Calculated properties

Mo2SbS2 [P21/m]
functional: DFT-r2SCAN
spin polarisation of the current, negative for the minority spin: 0.00 %
lowest plasma frequency of any direction: 1.28 eV
highest plasma frequency of any direction: 4.02 eV
resistivity times mean free path: 28.1 10⁻¹⁶ Ω m²
resistivity times mean free path, along the best axis: 13.5 10⁻¹⁶ Ω m²
resistivity times mean free path, along the worst axis: 88.9 10⁻¹⁶ Ω m²

orthorhombic Cs2AgNbSe4 [Fddd]
functional: DFT-r2SCAN
electronic permittivity by r2SCAN: 4.17

tetragonal AgCd2AlTe4(101) surface [I-42m]
functional: r2SCAN+rVV10
surface energy: 0.44 J/m2

orthorhombic Cu2MnTe3 [Imm2]
functional: DFT-r2SCAN
shear modulus: 9 GPa
Young's modulus: 26 GPa

tetragonal Y2Ge2O7
functional: DFT-HSE06
calculated least direct gap: 5.82 eV

TiMnFe4 [P3m1]
functional: phonons alone in PBEsol, with the spins held in order, at 300 K
remark: relaxed again to a volume 11% smaller than its try's
phonon-limited resistivity at 300 K: 20.54 μΩ cm
phonon-limited mean free path of electrons at 300 K: 6.0 nm

Ti2C [Fd-3m]
functional: DFT-r2SCAN
shear modulus: 81 GPa
Young's modulus: 206 GPa

alpha-quartz SiO2 [P3221]
functional: DFT-r2SCAN
density: 2.63 g/cm³
energy above competing phases: -390 meV/atom
cohesive energy: 6.47 eV/atom
measured: density 2.65 g/cm³ (β-quartz (low-temperature form, trigonal), 293 K), cohesive energy 1857 kJ/mol, or 6.416 eV per atom (α-quartz, 298 K, atomisation enthalpy at 25 °C)